Calculated properties

Calculations on IrSiS (space group P21) with r²SCAN yield an elastic constant (C46) of -22.9 GPa.
Calculations on CsPuH2Br8 (space group P-1) with r²SCAN+rVV10 yield a field gradient Vzz (Cs) of 1.39 ×10²¹ V/m², a field gradient's asymmetry (Cs) of 0.92, a quadrupole coupling size (Cs) of 0.115 MHz, a highest NQR line (Cs) of 0.022 MHz, a field gradient Vzz (H) of 1.74 ×10²¹ V/m² and a field gradient's asymmetry (H) of 0.01.
Calculations on Ca2SnBr6 (space group R-3m) with r²SCAN+rVV10 yield a hole mass (in the ab plane) of 2.0 m_e.
With r²SCAN+rVV10, we obtain for Ba2N2Se (space group C2/c) a bulk over shear modulus of 1.80, a longitudinal sound speed of 3.95 km/s, a transverse sound speed of 2.23 km/s, a mean sound speed of 2.49 km/s, a Debye temperature of 251 K and a minimum lattice thermal conductivity of 0.54 W/(m K).
Calculations on RbKAl2Sn2 (space group P4mm) with r²SCAN yield a colour CIELAB (L*) of 78, a colour CIELAB (a*) of -5, a colour CIELAB (b*) of 7 and a colour CIELAB (C*) of 9.
Calculations on Sr2GaSnTe5 (space group Cmc2_1) with r²SCAN+rVV10 yield a formation energy of -1.05 eV/atom.
With r²SCAN, we obtain for In9Ga2Sn (space group P4/mmm) a width of hyperbolic range of 0.00 eV and a mean interband ε2 from 800 to 2500 nm of 59.
With r²SCAN, we obtain for Zr4Fe2Ga5 (space group P2/m) a mean Bader basin volume (Zr) of 15.2 Å³, a mean Bader basin volume (Fe) of 16.0 Å³ and a mean Bader basin volume (Ga) of 20.1 Å³.
With r²SCAN, we obtain for PdAg4Au3 (space group C2/m) an electrons per atom (filled shells, Pd 4d) of 9.5, a band centre from the Fermi level (filled shells, Pd 4d) of -2.16 eV, an electrons per atom (filled shells, Ag 4d) of 9.9, a band centre from the Fermi level (filled shells, Ag 4d) of -4.67 eV, an electrons per atom (filled shells, Au 5d) of 9.8 and a band centre from the Fermi level (filled shells, Au 5d) of -4.31 eV.
With r²SCAN, we obtain for the 193Ir Mössbauer spectrum of CaIrSn5 (space group P4/mmm) an isomer shift against Ir metal (Ir) of -0.84 mm/s.
Calculations on ZrVRh6 (space group P4/mmm) with r²SCAN yield a quadrupole coupling size (V) of 0.393 MHz and a highest NQR line (V) of 0.084 MHz.
Calculations on K2Na2Eu4Nb2O13 (space group C2/c) with r²SCAN shifted to the HSE06 gap yield a refractive index at 589 nm (at 42° from a) of 1.90, a refractive index at 589 nm (at 16° from c) of 1.93 and a refractive index at 589 nm (along b) of 1.94.
With r²SCAN shifted to the HSE06 gap, we obtain for K2TlGa3F12 (space group R-3m) a refractive index at long wavelengths of 1.50, an electronic permittivity of 2.24, a refractive index at 589 nm of 1.51, a birefringence at long wavelengths of 0.020, a birefringence at 589 nm of 0.022 and a Abbe number of 55.
Calculations on Sc8C3ON3 (space group R-3m) with r²SCAN yield a shear modulus of 115 GPa, a Young's modulus of 282 GPa, a Poisson ratio of 0.23, a density of 3.95 g/cm³, a hydrostatic bulk modulus of 171 GPa and a universal anisotropy index of 0.03.
Calculations on Bi4Se2S (space group R-3m) with r²SCAN+rVV10 yield a sunlight absorbed by an opaque piece of 51 %, a daylight through a 10 nm film of 22 %, a width of hyperbolic range of 0.00 eV and a mean interband ε2 from 800 to 2500 nm of 19.
Calculations on Zn2Mn(PO4)2 (space group P-1) with r²SCAN+U yield a hole mass (at 17° from [01−1]) of 4.7 m_e, a hole mass (at 22° from [101]) of 6.2 m_e and a hole mass (at 14° from [1−1−1]) of 10 m_e.